DFT results

[PBEsol] single copper adatom on a pseudomorphic cobalt monolayer on copper (111) (remark: not checked against measurements; the added element's arrangement is assumed): minimum activation energy for surface diffusion by hopping = 0.056 eV
[r²SCAN+rVV10] one copper adatom on a 1×1 commensurate rhodium overlayer two atomic layers thick on Ru(0001) (remark: not checked against measurements; the slab's magnetism may be an artefact; the added element's arrangement is assumed): minimum activation energy for surface diffusion by hopping = 0.118 eV